DFT results

Mg6NPSb2 (No. 225) by GGA-PBEsol => computed smallest direct gap 0.672 eV
Ca2ScTaO6 (No. 148) by r2SCAN+D3(BJ)-ATM => cell volume per atom 12.3 Å³ per atom
Y3NO3 (No. 166) by GGA-PBEsol => cell volume per atom 15.4 Å³ per atom
W2TaSi6 (No. 69) by r²SCAN => electron-phonon resistivity at 300 K 17.0 uOhm cm
Ir2Ni (P-3m1) by LDA => density of states N(E) averaged over approximately E_F ± 0.4 eV 1.291 states/eV per atom, largest single-site spin moment (m_max) 0.002 μB
Pb2CdSnTe4 (No. 99), (110) biaxial strain, ε = -2.4% by optB88-vdW => density of states N(E) averaged over approximately E_F ± 0.2 eV 0.117 states/eV per atom, E_strain 13.99 meV atom⁻¹, average in-plane stress (tensile positive) -2.921 GPa
RbAgH3 (No. 139) by GGA-PBEsol => min. optical phonon freq. at Γ (imag. as negative) 58.81 1/cm
C54 TiGe2, (001) biaxial strain, ε = -1% by r2SCAN+SOC => computed band gap 0.00 eV [experiment: unstrained TiGe2 (Fddd): band gap = 0 eV (metallic, no gap)]
Ca4As2BrI (No. 166) by LDA => harmonic mean of the directional hole effective masses 0.517 m₀, G_Hill 24.57 GPa, Young's modulus (Voigt–Reuss–Hill average) 61.02 GPa, single-crystal elastic constant C11 78.19 GPa, single-crystal elastic constant C12 23.01 GPa
LaIrH6 (No. 166) by vdW-DF-cx => formation energy -0.59 eV per atom
Ga3BN4 (Cm) by r²SCAN => mean separation ⟨d⟩ between gallium and its 4 closest neighbors 1.927 Å, mean separation ⟨d⟩ between boron and its 4 closest neighbors 1.699 Å
SbAl3P4 (P3m1) by r²SCAN => min. optical phonon freq. at Γ (imag. as negative) -36.07 1/cm
monoclinic Ga2S3, uniaxial strain ε = -0.5% along [010] by PET-OMat-S (machine-learned potential) => E_strain 0.081 meV atom⁻¹, uniaxial normal stress (compression negative) -0.215 GPa
MgCdSn2P2As2 (No. 1), uniaxial strain ε = +3% along [100] by HSE => computed smallest direct gap 1.114 eV, E_strain 3.935 meV atom⁻¹, uniaxial normal stress (compression negative) 1.638 GPa
HgZnSSe (P3m1), +3% biaxial strain in the (0001) plane by GGA-PBEsol => cell volume per atom 24.6 Å³ per atom
Nb3WO6 (R3) by PET-MAD-S 1.6 (machine-learned potential) (remark: doubtful: the cell is unstable against strain in DFT) => G_Hill 88.16 GPa, Young's modulus (Voigt–Reuss–Hill average) 234.2 GPa, single-crystal elastic constant C11 288.6 GPa, single-crystal elastic constant C12 178.5 GPa, single-crystal elastic constant C13 181.5 GPa, single-crystal elastic constant C33 415.1 GPa
SrLaAg2Si2 (No. 164) by r2SCAN+SOC => density of states N(E) averaged over approximately E_F ± 0.2 eV 0.416 states/eV per atom
V3Cu (Cmmm) by SevenNet-l3i5 (machine-learned potential) (remark: without LO-TO splitting) => highest-frequency Γ mode without LO–TO splitting 229 1/cm
Pt4S3Se3Te2 (No. 156) by rVV10 => G_Hill 21.92 GPa, Young's modulus (Voigt–Reuss–Hill average) 56.90 GPa, single-crystal elastic constant C11 128.7 GPa, single-crystal elastic constant C12 49.28 GPa, single-crystal elastic constant C13 26.14 GPa, single-crystal elastic constant C33 41.11 GPa
Zr2ZnIn (No. 139) by LDA => cell volume per atom 19.0 Å³ per atom
YTlSTe (R3m) by N12-SX => cell volume per atom 31.2 Å³ per atom
Zr2AlC (No. 166) by PET-MAD-S 1.6 (machine-learned potential) => formation energy -0.76 eV per atom
Ga2Al2PSb3 (No. 8) by LDA => cell volume per atom 25.8 Å³ per atom
RuCuAl2 (No. 67) by r²SCAN => density of states N(E) averaged over approximately E_F ± 0.2 eV 0.460 states/eV per atom